Simulation summary

Formula  Symmetry  Case  Method  Remark  Result
InP  #216  under a constant hydrostatic pressure of 4 GPa, in shear on (111) along [11-2], other stresses relaxed, stress and strain counted from the hydrostatic state  r2SCAN meta-GGA  -  strain perpendicular to the slip plane at a shear strain of 42% -2.9 %
AlN  #186  ordered alloy formed by replacing 1 out of every 6 Al atoms with Ga, wurtzite structure, neutral Al5GaN6 cell of symmetry P31m, in shear on (10-10) along [-12-10], other stresses relaxed  r2SCAN meta-GGA  -  strain perpendicular to the slip plane at a shear strain of 1.4% 0.0 %; strain perpendicular to the slip plane at a shear strain of 3.5% 0.1 %; strain perpendicular to the slip plane at a shear strain of 7% 0.4 %; strain perpendicular to the slip plane at a shear strain of 10.5% 0.9 %; strain perpendicular to the slip plane at a shear strain of 14% 1.5 %; strain perpendicular to the slip plane at a shear strain of 17.5% 2.2 %
HfO2  #14  baddeleyite structure, axes a < b < c, β = 100°, in biaxial tension in (100), equal strains in the plane, free along its normal  r2SCAN meta-GGA  -  through-thickness strain at 0.8% equibiaxial strain -0.6 %; through-thickness strain at 2% equibiaxial strain -1.5 %; through-thickness strain at 3% equibiaxial strain -2.2 %; through-thickness strain at 4% equibiaxial strain -2.9 %; through-thickness strain at 4.8% equibiaxial strain -3.2 %; through-thickness strain at 5% equibiaxial strain -3.3 %
C  #227  in biaxial tension in (100), equal strains in the plane, free along its normal  r2SCAN meta-GGA  -  through-thickness strain at 0.8% equibiaxial strain -0.2 %; through-thickness strain at 2% equibiaxial strain -0.4 %; through-thickness strain at 4% equibiaxial strain -0.8 %; through-thickness strain at 6% equibiaxial strain -1.2 %; through-thickness strain at 8% equibiaxial strain -1.6 %; through-thickness strain at 10% equibiaxial strain -2.0 %
GaAs  F-43m  under a constant hydrostatic tension of 2 GPa, in shear on (111) along [11-2], other stresses relaxed, stress and strain counted from the hydrostatic state  r2SCAN meta-GGA  -  strain perpendicular to the slip plane at a shear strain of 1.4% 0.0 %; strain perpendicular to the slip plane at a shear strain of 3.5% 0.0 %; strain perpendicular to the slip plane at a shear strain of 7% 0.1 %; strain perpendicular to the slip plane at a shear strain of 10.5% 0.1 %; strain perpendicular to the slip plane at a shear strain of 14% 0.2 %; strain perpendicular to the slip plane at a shear strain of 17.5% 0.3 %
MoSi2  #139  C11b structure, in biaxial tension in (001), equal strains in the plane, free along its normal  r2SCAN meta-GGA  -  through-thickness strain at 12% equibiaxial strain -3.1 %; through-thickness strain at 14% equibiaxial strain -3.8 %; through-thickness strain at 16% equibiaxial strain -4.6 %; through-thickness strain at 18% equibiaxial strain -5.4 %
Al  #225  in shear on (001) along [100], other stresses relaxed  r2SCAN meta-GGA  past the first instability in r2SCAN  strain perpendicular to the slip plane at a shear strain of 17.5% 3.7 %; strain perpendicular to the slip plane at a shear strain of 19.2% 4.5 %; strain perpendicular to the slip plane at a shear strain of 21% 5.2 %
W  #229  in biaxial tension in (111), equal strains in the plane, free along its normal  r2SCAN meta-GGA  past the first instability in r2SCAN  through-thickness strain at 12% equibiaxial strain -5.9 %; through-thickness strain at 14% equibiaxial strain -6.5 %; through-thickness strain at 16% equibiaxial strain -7.1 %; through-thickness strain at 18% equibiaxial strain -7.7 %; through-thickness strain at 20% equibiaxial strain -8.3 %; through-thickness strain at 22% equibiaxial strain -8.9 %
CoSi2  #225  fluorite-type structure, under a constant hydrostatic pressure of 4 GPa, in shear on (001) along [110], other stresses relaxed, stress and strain counted from the hydrostatic state  r2SCAN meta-GGA  the structure may change to another form before the highest stress; past the first instability in r2SCAN  strain perpendicular to the slip plane at a shear strain of 14.9% -1.7 %; strain perpendicular to the slip plane at a shear strain of 15.8% -1.8 %; strain perpendicular to the slip plane at a shear strain of 16.6% -1.9 %; strain perpendicular to the slip plane at a shear strain of 17.5% -1.9 %; strain perpendicular to the slip plane at a shear strain of 21% -2.0 %; strain perpendicular to the slip plane at a shear strain of 24.5% -1.8 %
GaN  #186  wurtzite structure, in biaxial tension in (10-10), equal strains in the plane, free along its normal  r2SCAN meta-GGA  -  through-thickness strain at 0.8% equibiaxial strain -0.5 %; through-thickness strain at 2% equibiaxial strain -1.2 %; through-thickness strain at 4% equibiaxial strain -2.3 %; through-thickness strain at 6% equibiaxial strain -3.2 %; through-thickness strain at 8% equibiaxial strain -4.1 %; through-thickness strain at 10% equibiaxial strain -4.9 %
WSi2  #139  C11b structure, in biaxial tension in (001), equal strains in the plane, free along its normal  r2SCAN meta-GGA  past the first instability in r2SCAN  through-thickness strain at 14% equibiaxial strain -3.1 %; through-thickness strain at 16% equibiaxial strain -3.8 %; through-thickness strain at 18% equibiaxial strain -4.6 %
Cu  #225  in shear on (110) along [001], other stresses relaxed  r2SCAN meta-GGA  past the first instability in r2SCAN  strain perpendicular to the slip plane at a shear strain of 21% -1.3 %; strain perpendicular to the slip plane at a shear strain of 24.5% -2.1 %; strain perpendicular to the slip plane at a shear strain of 26.4% -2.8 %; strain perpendicular to the slip plane at a shear strain of 28% -3.5 %; strain perpendicular to the slip plane at a shear strain of 29.8% -4.4 %; strain perpendicular to the slip plane at a shear strain of 31.5% -5.4 %
SiC  #186  4H polytype, in biaxial tension in (10-10), equal strains in the plane, free along its normal  r2SCAN meta-GGA  -  through-thickness strain at 0.8% equibiaxial strain -0.2 %; through-thickness strain at 2% equibiaxial strain -0.6 %; through-thickness strain at 4% equibiaxial strain -1.1 %; through-thickness strain at 6% equibiaxial strain -1.5 %; through-thickness strain at 8% equibiaxial strain -1.8 %; through-thickness strain at 10% equibiaxial strain -2.2 %
Si  #227  ordered alloy formed by replacing 1 out of every 8 Si atoms with As, neutral Si7As cell of symmetry P-43m, in shear on (111) along [11-2], other stresses relaxed  r2SCAN meta-GGA  -  strain perpendicular to the slip plane at a shear strain of 42% -0.7 %; strain perpendicular to the slip plane at a shear strain of 45.5% -1.7 %; strain perpendicular to the slip plane at a shear strain of 49% -2.7 %; strain perpendicular to the slip plane at a shear strain of 52.5% -2.4 %
Ta  Im-3m  in biaxial tension in (110), equal strains in the plane, free along its normal  r2SCAN meta-GGA  -  through-thickness strain at 0.8% equibiaxial strain -0.9 %; through-thickness strain at 2% equibiaxial strain -2.1 %; through-thickness strain at 4% equibiaxial strain -4.6 %; through-thickness strain at 6% equibiaxial strain -7.1 %
NiAl  Pm-3m  in shear on (110) along [001], other stresses relaxed  r2SCAN meta-GGA  past the first instability in r2SCAN  strain perpendicular to the slip plane at a shear strain of 21% 6.3 %; strain perpendicular to the slip plane at a shear strain of 24.5% 7.9 %; strain perpendicular to the slip plane at a shear strain of 28% 9.5 %; strain perpendicular to the slip plane at a shear strain of 31.5% 11.1 %